CoTeO$_{4}$ (space group P2$_{1}$/c) / r2SCAN+U / B$_{0}$: 160 GPa
cubic Laves phase HfCr$_{2}$, double counting: fixed, bands: r2scan, kelvin: 600 / r2SCAN+DMFT at 600 K with a fixed double counting, paramagnetic / paramagnetic DMFT band gap: 0.0 eV / mass renormalisation factor within DMFT: 1.18 / max. long-lived local moment m$_{z}$ (DMFT, PM phase): 0.08 Bohr magnetons